Simulation summary

dissociative attachment process e + InFI<sub>2</sub> → I⁻ + InFI in the gas phase by CCSD(T)//ωB97X-D3(BJ) (remark: not checked against measurements) => 0 K thermochemical limit for the reaction -0.39 eV
AlF<sub>3</sub> (amorphous), reaction AlCl2* + F* + SiCl4(g) → AlCl3* + SiFCl3(g) at a top Al atom (originally bonded to 5 F), 1.39 nm² cell by rev-vdW-DF2//r²SCAN+rVV10 (remark: not checked against measurements; a state may be metastable; one site of one small amorphous model) => ΔE<sub>rxn</sub> for the ligand-uptake step 0.38 eV
the gas-phase dissociative electron attachment e⁻ + TaOBr → TaO⁻ + Br by PBE0-D3(BJ)//ωB97X-D3(BJ) (remark: not checked against measurements; a ground state's spin is unsure) => 0 K thermochemical limit for the reaction 2.95 eV
gas-phase dissociative ionization e⁻ + Ir(acac)3 → Ir(acac)2⁺ + acac + 2 e⁻, acac: acetylacetonato by B2GP-PLYP-D3(BJ)//ωB97X-D3(BJ) (remark: not checked against measurements) => 0 K thermochemical limit for the reaction 10.42 eV